First-principles data

Calculations on CdHg2SnTe4 in I-4 with rev-vdW-DF2 (remark: without LO-TO splitting) yield a highest optical phonon frequency at Γ of 131 1/cm.
Calculations on Na2PbGeSe4 in Cm (+2.25% biaxial strain in the (010) plane) with r²SCAN (remark: without LO-TO splitting) yield a highest optical phonon frequency at Γ of 273 1/cm.
Calculations on Ag2Cu in P4/nmm with HSEsol (remark: without LO-TO splitting) yield a highest optical phonon frequency at Γ of 211 1/cm.
With GGA-PBEsol, we obtain for Pb3Zn2S2Se3 in R3m (remark: doubtful: this method may have relaxed the cell to another structure than the given one; without LO-TO splitting) a highest optical phonon frequency at Γ of 236 1/cm.